BaCd2As2S6 in Cmce, No. 64 by r2SCAN+rVV10 -> formation energy -0.88 eV per atom
Pb3As2Se6 in P-3 by r2SCAN+rVV10 -> formation energy -0.38 eV per atom
C18H15NO4 in P-1, No. 2 by r2SCAN+rVV10 -> formation energy -0.20 eV per atom
Tl2Y2US6 in C2/m by r2SCAN+rVV10 -> formation energy -1.72 eV per atom
UBr4Cl in P-1, No. 2 by r2SCAN+rVV10 -> formation energy -1.51 eV per atom
Ba2Ag3Sb5 in C2/c, No. 15 by r2SCAN+rVV10 -> formation energy -0.48 eV per atom
LaScNi2As2 in P-3m1, No. 164 by r²SCAN -> formation energy -1.11 eV per atom
LaYCu3 in Cmcm by r²SCAN -> formation energy -0.20 eV per atom
YRhSbO in P4/nmm, No. 129 by r²SCAN -> formation energy -1.97 eV per atom
Sr2CrPuO6 in P-1, No. 2 by r2SCAN+U -> formation energy -3.07 eV per atom
Ca2Ir3Al9 in C2/c, No. 15 by r²SCAN -> formation energy -0.80 eV per atom
La3IrPd in C2/m, No. 12 by r²SCAN -> formation energy -0.70 eV per atom
PtIn2I8 in C2/m, No. 12 by r2SCAN+rVV10 -> formation energy -0.44 eV per atom
Y3Au2Si4 in C2/m by r²SCAN -> formation energy -0.88 eV per atom
HfV2 in I4/mmm, No. 139 by r²SCAN -> formation energy 0.01 eV per atom
Al2PuCmO6 in Cm, No. 8 by r²SCAN -> formation energy -3.45 eV per atom